TiLiCsAs$_2$ (space group I$\bar{4}$m2); the study of doping limits (r2SCAN+rVV10, against HSE06's band edges); p-type pinning level E$_{pin}$ − E$_{VBM}$ 0.29 eV; n-type doping limit below the CBM -0.13 eV
SnIn$_2$CdN$_4$ (space group Pmc2$_1$); the study of doping limits (r2SCAN+rVV10, against HSE06's band edges); p-type pinning level E$_{pin}$ − E$_{VBM}$ 1.98 eV; n-type doping limit below the CBM -1.84 eV
delafossite CuPrO$_2$; the study of doping limits (r2SCAN, against HSE06's band edges); p-type pinning level E$_{pin}$ − E$_{VBM}$ 0.39 eV
In2GaAs3 (space group I-4m2); the study of doping limits (r2SCAN, against HSE06's band edges); p-type pinning level E$_{pin}$ − E$_{VBM}$ -0.68 eV; n-type doping limit below the CBM -1.03 eV
normal spinel magnesium orthostannate (space group Fd$\bar{3}$m); the study of doping limits (r2SCAN, against HSE06's band edges); p-type pinning level E$_{pin}$ − E$_{VBM}$ 1.87 eV; n-type doping limit below the CBM -0.85 eV
otavite (cadmium carbonate); the study of doping limits (r2SCAN, against HSE06's band edges); p-type pinning level E$_{pin}$ − E$_{VBM}$ 0.39 eV; n-type doping limit below the CBM 0.51 eV
Nb$_2$SrO$_4$ (space group Pmmn); the study of doping limits (r2SCAN, against HSE06's band edges); p-type pinning level E$_{pin}$ − E$_{VBM}$ -1.81 eV; n-type doping limit below the CBM 0.33 eV
Mg4Se3S (space group P-6m2); the study of doping limits (r2SCAN+rVV10, against HSE06's band edges); p-type pinning level E$_{pin}$ − E$_{VBM}$ -0.28 eV; n-type doping limit below the CBM 0.58 eV
ZnHgAs$_2$P$_2$ (space group P2$_1$/c); the study of doping limits (r2SCAN, against HSE06's band edges); p-type pinning level E$_{pin}$ − E$_{VBM}$ -0.36 eV
Ca3Sn2Se5 (space group I4/mmm); the study of doping limits (r2SCAN+rVV10, against HSE06's band edges); p-type pinning level E$_{pin}$ − E$_{VBM}$ -1.40 eV; n-type doping limit below the CBM 0.35 eV
Mg2SiTe4 (space group I-4); the study of doping limits (r2SCAN+rVV10, against HSE06's band edges); p-type pinning level E$_{pin}$ − E$_{VBM}$ 0.38 eV; n-type doping limit below the CBM 0.48 eV; lower of the n-type and p-type doping limits 0.38 eV
rock-salt calcium telluride; the study of doping limits (r2SCAN+rVV10, against HSE06's band edges); p-type pinning level E$_{pin}$ − E$_{VBM}$ -0.63 eV; n-type doping limit below the CBM -1.17 eV; larger of the n-type and p-type doping limits -0.63 eV
ordered Mg$_{0.5}$Zn$_{0.5}$Te (space group I$\bar{4}$2d); the study of doping limits (r2SCAN+rVV10, against HSE06's band edges); p-type pinning level E$_{pin}$ − E$_{VBM}$ -0.07 eV; n-type doping limit below the CBM 0.51 eV; larger of the n-type and p-type doping limits 0.51 eV
CuP$_{15}$ (space group P2$_1$); the study of doping limits (r2SCAN, against HSE06's band edges); p-type pinning level E$_{pin}$ − E$_{VBM}$ 0.86 eV; n-type doping limit below the CBM 0.68 eV; lower of the n-type and p-type doping limits 0.68 eV
Ga2SeS (space group R3m); the study of doping limits (r2SCAN+rVV10, against HSE06's band edges); p-type pinning level E$_{pin}$ − E$_{VBM}$ -0.64 eV
2H-CuYO$_2$; the study of doping limits (r2SCAN, against HSE06's band edges); p-type pinning level E$_{pin}$ − E$_{VBM}$ -0.04 eV